First-principles data

[HSE06@PBE] monoclinic HfWO5 in C2/m, no. 12, +1% uniaxial strain along [001], other dimensions held: theoretical minimum direct energy gap = 4.017 eV
[DFT (PBEsol)] monoclinic FePt5 in C2/m, no. 12, +2% biaxial strain in the (100) plane, other dimensions held: magnetic moment = 0.77 μ_B/atom
[PET-MAD-S 1.6+D3(BJ) (machine-learned potential)] Cs3KAg2As2 in Pm (remark: without LO-TO splitting): highest phonon wavenumber at q = 0 (without LO–TO splitting) = 221 cm⁻¹
[r2SCAN+rVV10] triclinic C13H16Ru in P-1, no. 2: theoretical minimum direct energy gap = 3.435 eV
[r2SCAN meta-GGA] cubic RbPbCl3: volume = 36.1 A^3/atom
[r2SCAN+D3(BJ)-ATM] monoclinic C10H4Cl2N4Te4 in P21/c, no. 14: effective mass of electrons = 0.59 m_e
[r2SCAN+D3(BJ)] monoclinic AsCl5 in C2/m, no. 12, at 1.5 GPa: theoretical minimum direct energy gap = 1.624 eV
[HSE06 hybrid DFT] tetragonal Sr2MgBN3 in P4/mmm, no. 123: theoretical minimum direct energy gap = 1.657 eV
[DFT (PBEsol)] trigonal Co2AgCu2In in P3m1, no. 156: electronic DOS in a window of about ±0.2 eV centered on the Fermi energy = 1.100 states/eV per atom, spin polarization ratio near the Fermi energy = -62.63 %, largest on-site spin moment = 1.100 Bohr magnetons
[DFT (PBEsol)] tetragonal TiNi2Zn in P4/mmm, no. 123: volume = 12.3 A^3/atom
[PET-MAD-S 1.6 (machine-learned potential)] orthorhombic TaW2B4 in Immm, no. 71: lowest optical phonon frequency at Γ (imaginary shown as negative) = 123.8 cm⁻¹
[r2SCAN+rVV10] 4H-SnS2 in P63mc, no. 186: volume = 23.1 A^3/atom